an O vacancy in amorphous In-Ga oxide (In:Ga = 1:2), mean over sites, Fermi level at the conduction band minimum, against ½O2
functional: DFT-HSE06
remark: a learned potential made the glass; not checked against measurements; some of its traps are shallow in r2SCAN, and may ionise in a larger cell
E_form, charge state 0: 3.61 eV

MoO(OH)Cl₂/Mo₃Si(110) (Si-terminated)
functional: RPBE//rev-vdW-DF2
remark: the same calculation in rev-vdW-DF2 missed its lab check
formation energy relative to Mo(s), HCl(g), H₂O(g) and H₂(g): -1.96 eV

one added water molecule (whole or as two hydroxyls) in amorphous In-Ga-Zn oxide (In:Ga:Zn = 10:1:1), at a site beside a void where it rests at charge 0 as two hydroxyls, with O bonded to In at 2.26 Å, In at 2.32 Å, In at 2.33 Å, and O bonded to In at 2.15 Å, In at 2.18 Å, Fermi level at the conduction band minimum, against water vapour
functional: DD-PBE0
remark: a learned potential made the glass; not checked against measurements, and a related check on crystals missed; without dispersion; one site in one model
E_form, charge state 0: -1.19 eV

Nb(CO) adsorbed on Si-terminated NbSi2(10-12)
functional: rev-vdW-DF2
remark: this method missed its lab check; the surface itself rearranges
formation energy relative to Nb(s), CH₄(g), H₂O(g) and H₂(g): 1.13 eV

Mo(N(CH3)2)2N adsorbed on Mo/N-terminated β-Mo2N(001)
functional: optB88-vdW//rev-vdW-DF2
remark: the same calculation in rev-vdW-DF2 missed its lab check
formation energy relative to Mo(s), CH₄(g), NH₃(g) and H₂(g): 1.16 eV

single F-for-O substitution in amorphous-phase Ga₂O₃, O site originally coordinated by three Ga at 1.82, 1.84 and 1.89 Å, Fermi level at the CBM, relative to ½F₂ and ½O₂
functional: DD-PBE0
remark: a learned potential made the glass; not checked against measurements; one site in one model; the ion has left its site, so it's more like an interstitial near a neutral vacancy
E_form, charge state -1: 0.19 eV

F_i defect in amorphous In-Ga-Zn oxide, cation ratio In:Ga:Zn = 1:3:2, site where it relaxes to a fluoride ion in the -1 charge state, F coordinated to Ga (1.87 Å) and Zn (2.27 Å), Fermi level at the CBM, relative to ½F₂
functional: DFT-r2SCAN
remark: a learned potential made the glass; not checked against measurements; one site in one model
E_form, charge state -1: -3.22 eV

SiH₃SiH₂/NiSi₂(111) (Si-terminated)
functional: optB88-vdW//rev-vdW-DF2
remark: the same calculation in rev-vdW-DF2 missed its lab check
formation energy referenced to gas-phase SiH₄ and H₂: -0.75 eV

atomic Si adsorbed on Ni/Si-terminated NiSi(111) precovered with 2.6 Si per nm², in-plane cell area 1.54 nm²
functional: RPBE//rev-vdW-DF2
remark: the same calculation in rev-vdW-DF2 missed its lab check on clean surfaces
formation energy referenced to gas-phase SiH₄ and H₂: 0.37 eV

W(CO)₂/W(110) adsorption system
functional: rev-vdW-DF2
remark: this method missed its lab check
formation energy relative to W(s), CH₄(g), H₂O(g) and H₂(g): 1.80 eV

O_i in a-Ga-Zn-O (Ga:Zn = 1:5), at a site where it rests at charge 0 as a peroxide ion, with O bonded to Zn at 1.93 Å, Zn at 1.95 Å, and O bonded to Zn at 1.95 Å, Ga at 1.98 Å, Fermi level at the conduction band minimum, against ½O2
functional: HSE06 (relaxed in HSE06)
remark: a learned potential made the glass; not checked against measurements, and a related check on crystals missed; one site in one model
E_form, charge state 0: 0.85 eV
E_form, charge state -1: 0.30 eV
E_form, charge state -2: -1.20 eV

cyclo-C(CH₃)CH₂CH₂CH₂CH₂ adsorbed on Ir(111)
functional: rev-vdW-DF2
remark: this method missed its lab check
formation energy referenced to gas-phase CH₄ and H₂: 3.74 eV